[M06-HF] wolframite-type scandium tantalate [P2/c], uniaxial [010] strain of +1.2%: calculated minimum direct energy gap = 12.79 eV
[rVV10] Li7VO6 [R3] (remark: doubtful): CBM effective mass = 2.12 m₀
[hybrid DFT (HSE06)] CaSe2 [C2/c]: density ρ = 4.204 g/cc, ⟨d_NN⟩ = 2.611 Å, a-axis lattice constant = 9.445 Å, lattice parameter b = 4.545 Å, unit cell dimension c = 8.465 Å, angle β between the conventional lattice vectors a and c = 120.6 deg
[hybrid DFT (HSE06)] Sr2CdPBi [P21/m], on the lattice of Sr2ZnPBi: calculated bandgap = 0.67 eV
[PBEsol+SOC] InMn2Rh3 [P4/mmm]: calculated bandgap = 0.00 eV
[DFT (r2SCAN)] Ni4AgSe8 [F-43m], uniaxial [111] strain of +0.8%: a-axis lattice constant = 10.18 Å, density ρ = 6.129 g/cc, ⟨d_NN⟩ = 2.406 Å, shortest Ag–X distance (X in the first shell) = 2.501 Å, first-shell Ag bond distance (max.) = 2.506 Å, mean strain normal to the load axis = -0.272 %
[BEEF-vdW] Ti4MnPd3 [P4/mmm]: formation enthalpy = -0.46 eV/atom
[DFT (r2SCAN)] RbCaH3 [Pm-3m], +2.4% biaxial strain in the (001) plane (remark: doubtful): hole eff. mass (directional harmonic avg.) = 1.841 m₀
[DFT (r2SCAN)] LuSbO3 [R3m]: maximum zone-centre vibrational frequency of the computational cell = 722.5 1/cm
[EAM (force field)] Ti6CoPd [I4/mmm]: isotropic shear modulus μ (Hill approximation) = 29.33 GPa, modulus of elasticity (Hill average) = 81.69 GPa, C11 = 201.0 GPa, C12 = 53.11 GPa, C13 = 125.1 GPa, C33 = 133.4 GPa
[DFT (LDA)] C9H9ClO3 [P21], at 1 GPa: hole eff. mass (directional harmonic avg.) = 2.233 m₀
[hybrid DFT (HSE06)] Ga2Al5P7 [R3m], +2% uniaxial strain along [11-20]: atomic volume = 20.6 Å3/atom
[hybrid DFT (HSE06)] Na3Ag3Sb2 [R-3m]: calculated bandgap = 0.82 eV
[DFT (r2SCAN)] Sr2LuSbO6 [C2/m]: CBM effective mass = 0.39 m₀
[SCAN] K2LaRuO6 [Fm-3m]: formation enthalpy = -1.96 eV/atom
[DFT (LDA)] LiScSn2O6 [R3]: CBM effective mass = 0.42 m₀
[DFT (LDA)] CaScMn2Ge2 [P-3m1]: magnetic moment = 1.09 μB/atom
[DFT (r2SCAN)] In2B2P3Sb [R3m]: DOS near E_F (about ±0.2 eV) = 0.025 states/eV per atom
[hybrid DFT (HSE06)] CaGa2AsPO7 [R3]: formation enthalpy = -2.03 eV/atom
[DFT (PBEsol)] Ga3Al3As2Sb4 [P3m1]: atomic volume = 27.0 Å3/atom
[HSE06+D3(BJ)] W2VSnS8 [Imm2], -2.25% (010) biaxial strain, out-of-plane dimension fixed (remark: doubtful: the cells may be in different spin or electronic states, so their differences needn't come from the stated change): DOS near E_F (about ±0.4 eV) = 0.147 states/eV per atom, degree of spin polarisation around E_F = 24.02 %, largest local spin magnetic moment μ_spin = 1.378 Bohr magnetons
[MACE-MPA-0 (machine-learned potential)] MnPt4Cu3 [Pmmm]: atomic volume = 14.1 Å3/atom
[LAK] PbCoF4 [C2/m]: largest local spin magnetic moment μ_spin = 2.772 Bohr magnetons
[PET-MAD-S 1.6 (machine-learned potential)] Gd2S3-type yttrium oxide, ε_biax = +0.8% in the (001) plane: strain energy = 1.460 meV/atom, half-trace of the in-plane stress tensor (compression negative) = 2.234 GPa